Computed values

Calculations on InPS3Se [P1] (under uniaxial strain of +3% in the [001] direction) with DFT (PBEsol) (remark: without LO-TO splitting) yield a highest zone-center phonon of 533 cm-1.
With r2SCAN+rVV10, we obtain for Ca2LaP2 [R-3m] a volume of 32.4 Å³/atom.